{"formula": "slab model of the tetragonal HfO2 (101) surface (P42/nmc, free-standing, 6 cation layers)", "case": "orientation given for a 3.6 × 3.6 × 5.2 Å bulk cell, 1×2 slab cell, adsorbate-free", "xc": "one-shot HSE06 on r2SCAN+rVV10 orbitals and geometries", "remark": "not checked against measurements; it may have no barrier to the lower form; only metastable; the k-mesh can miss a band edge", "VBM depth below the mean vacuum level of the two faces [eV]": 8.02, "electron affinity χ (two-surface average) [eV]": 1.87, "calculated band gap (counting any surface states) [eV]": 6.15}
{"formula": "slab model of the tetragonal ZrO2 (100) surface (P42/nmc, free-standing, 8 cation layers)", "case": "orientation given for a 3.6 × 3.6 × 5.2 Å bulk cell, 2×1 slab cell, adsorbate-free", "xc": "r2SCAN+rVV10", "remark": "not checked against measurements; the film left that phase as it relaxed, and what it became depends on the search; the k-mesh can miss a band edge", "VBM depth below the mean vacuum level of the two faces [eV]": 6.00, "electron affinity χ (two-surface average) [eV]": 1.98, "calculated band gap (counting any surface states) [eV]": 4.02}